First-principles data

[r2SCAN] Cu2InBSe4 (I-4): 1D u_rms(Cu) at 298 K = 0.126 angstrom, 1D u_rms(In) at 298 K = 0.101 angstrom, 1D u_rms(B) at 298 K = 0.092 angstrom, 1D u_rms(Se) at 298 K = 0.091 angstrom
[r2SCAN+rVV10] Cs4Au6S5 (P31m): 1D u_rms(Cs) at 298 K = 0.181 angstrom, 1D u_rms(Au) at 298 K = 0.163 angstrom, 1D u_rms(S) at 298 K = 0.181 angstrom
[r2SCAN] HfRuIrAl (F-43m): 1D u_rms(Hf) at 298 K = 0.051 angstrom, 1D u_rms(Ru) at 298 K = 0.052 angstrom, 1D u_rms(Ir) at 298 K = 0.051 angstrom, 1D u_rms(Al) at 298 K = 0.067 angstrom
[r2SCAN+U] YCoO3 (Pnma): 1D u_rms(Y) at 298 K = 0.061 angstrom, 1D u_rms(Co) at 298 K = 0.050 angstrom, 1D u_rms(O) at 298 K = 0.068 angstrom
[r2SCAN] Y2Pd2In (P4/mbm): 1D u_rms(Y) at 298 K = 0.094 angstrom, 1D u_rms(Pd) at 298 K = 0.103 angstrom, 1D u_rms(In) at 298 K = 0.109 angstrom
[r2SCAN] pyrite-type PtAs2: 1D u_rms(Pt) at 298 K = 0.053 angstrom, 1D u_rms(As) at 298 K = 0.059 angstrom
[r2SCAN] TiCr5Ga2 (P-4m2): 1D u_rms(Ti) at 298 K = 0.072 angstrom, 1D u_rms(Cr) at 298 K = 0.074 angstrom, 1D u_rms(Ga) at 298 K = 0.072 angstrom
[r2SCAN] BaBiSbO6 (P-31c): 1D u_rms(Ba) at 298 K = 0.100 angstrom, 1D u_rms(Bi) at 298 K = 0.078 angstrom, 1D u_rms(Sb) at 298 K = 0.077 angstrom, 1D u_rms(O) at 298 K = 0.102 angstrom
[r2SCAN+rVV10] CsAg4Cl7 (Immm): 1D u_rms(Cs) at 298 K = 0.177 angstrom, 1D u_rms(Ag) at 298 K = 0.144 angstrom, 1D u_rms(Cl) at 298 K = 0.162 angstrom
[r2SCAN+rVV10] B2 BaTe: 1D u_rms(Ba) at 298 K = 0.137 angstrom, 1D u_rms(Te) at 298 K = 0.116 angstrom
[r2SCAN] WC-type ZrTe: 1D u_rms(Zr) at 298 K = 0.068 angstrom, 1D u_rms(Te) at 298 K = 0.068 angstrom
[r2SCAN] stannite Cu2ZnGeSe4 (I-42m): 1D u_rms(Cu) at 298 K = 0.127 angstrom, 1D u_rms(Zn) at 298 K = 0.115 angstrom, 1D u_rms(Ge) at 298 K = 0.091 angstrom, 1D u_rms(Se) at 298 K = 0.097 angstrom
[r2SCAN+rVV10] ordered Hf0.75Zr0.25S2 (R-3m): 1D u_rms(Hf) at 298 K = 0.102 angstrom, 1D u_rms(Zr) at 298 K = 0.110 angstrom, 1D u_rms(S) at 298 K = 0.099 angstrom
[r2SCAN+rVV10] Lu(OH)2Cl (P21/m): 1D u_rms(Lu) at 298 K = 0.076 angstrom, 1D u_rms(O) at 298 K = 0.085 angstrom, 1D u_rms(H) at 298 K = 0.157 angstrom, 1D u_rms(Cl) at 298 K = 0.102 angstrom
[r2SCAN+rVV10] Ca5Sb2Te2 (Cmce): 1D u_rms(Ca) at 298 K = 0.113 angstrom, 1D u_rms(Sb) at 298 K = 0.093 angstrom, 1D u_rms(Te) at 298 K = 0.115 angstrom
[r2SCAN] BaCu2V2O8 (I-42d): 1D u_rms(Ba) at 298 K = 0.098 angstrom, 1D u_rms(Cu) at 298 K = 0.085 angstrom, 1D u_rms(V) at 298 K = 0.075 angstrom, 1D u_rms(O) at 298 K = 0.099 angstrom
[r2SCAN] ScFeC2 (P4/nmm): 1D u_rms(Sc) at 298 K = 0.064 angstrom, 1D u_rms(Fe) at 298 K = 0.066 angstrom, 1D u_rms(C) at 298 K = 0.073 angstrom
[r2SCAN+rVV10] 3R-MoSe2: 1D u_rms(Mo) at 298 K = 0.070 angstrom, 1D u_rms(Se) at 298 K = 0.078 angstrom
[r2SCAN+U] Cs6Cr2O7 (P21/c): 1D u_rms(Cs) at 298 K = 0.143 angstrom, 1D u_rms(Cr) at 298 K = 0.104 angstrom, 1D u_rms(O) at 298 K = 0.152 angstrom
[r2SCAN] CaAlO(BO3) (Ccc2): 1D u_rms(Ca) at 298 K = 0.088 angstrom, 1D u_rms(Al) at 298 K = 0.079 angstrom, 1D u_rms(B) at 298 K = 0.088 angstrom, 1D u_rms(O) at 298 K = 0.102 angstrom
[r2SCAN] Ba2La3Si3O12F (P63/m): 1D u_rms(Ba) at 298 K = 0.085 angstrom, 1D u_rms(La) at 298 K = 0.073 angstrom, 1D u_rms(Si) at 298 K = 0.069 angstrom, 1D u_rms(O) at 298 K = 0.096 angstrom, 1D u_rms(F) at 298 K = 0.131 angstrom
[r2SCAN] β-Sr2SiO4 (P21/c): 1D u_rms(Sr) at 298 K = 0.086 angstrom, 1D u_rms(Si) at 298 K = 0.068 angstrom, 1D u_rms(O) at 298 K = 0.100 angstrom
[r2SCAN] ordered Ga0.75Al0.25P (P-43m): 1D u_rms(Ga) at 298 K = 0.082 angstrom, 1D u_rms(Al) at 298 K = 0.082 angstrom, 1D u_rms(P) at 298 K = 0.077 angstrom
[r2SCAN+rVV10] KTlCl4 (I41/a): 1D u_rms(K) at 298 K = 0.182 angstrom, 1D u_rms(Tl) at 298 K = 0.168 angstrom, 1D u_rms(Cl) at 298 K = 0.197 angstrom
[r2SCAN] Y2As4O9 (P-1): 1D u_rms(Y) at 298 K = 0.086 angstrom, 1D u_rms(As) at 298 K = 0.100 angstrom, 1D u_rms(O) at 298 K = 0.120 angstrom
[r2SCAN] SrGeO3 (P212121): 1D u_rms(Sr) at 298 K = 0.100 angstrom, 1D u_rms(Ge) at 298 K = 0.084 angstrom, 1D u_rms(O) at 298 K = 0.108 angstrom
[r2SCAN] ordered BaHf0.5Zr0.5N2 (P4mm): 1D u_rms(Ba) at 298 K = 0.094 angstrom, 1D u_rms(Hf) at 298 K = 0.061 angstrom, 1D u_rms(Zr) at 298 K = 0.062 angstrom, 1D u_rms(N) at 298 K = 0.093 angstrom
[r2SCAN] Zr2O(PO4)2 (Cmce): 1D u_rms(Zr) at 298 K = 0.059 angstrom, 1D u_rms(P) at 298 K = 0.060 angstrom, 1D u_rms(O) at 298 K = 0.095 angstrom
[r2SCAN+U] BiVO(PO4) (P-1): 1D u_rms(Bi) at 298 K = 0.080 angstrom, 1D u_rms(V) at 298 K = 0.074 angstrom, 1D u_rms(P) at 298 K = 0.071 angstrom, 1D u_rms(O) at 298 K = 0.091 angstrom
[r2SCAN+rVV10] CrSnSe3 (P21/m): 1D u_rms(Cr) at 298 K = 0.088 angstrom, 1D u_rms(Sn) at 298 K = 0.108 angstrom, 1D u_rms(Se) at 298 K = 0.098 angstrom
[r2SCAN] Y2O2(CN2) (P-3m1): 1D u_rms(Y) at 298 K = 0.069 angstrom, 1D u_rms(C) at 298 K = 0.084 angstrom, 1D u_rms(O) at 298 K = 0.079 angstrom, 1D u_rms(N) at 298 K = 0.100 angstrom
[r2SCAN] LaYO3 (P21/m): 1D u_rms(La) at 298 K = 0.075 angstrom, 1D u_rms(Y) at 298 K = 0.072 angstrom, 1D u_rms(O) at 298 K = 0.091 angstrom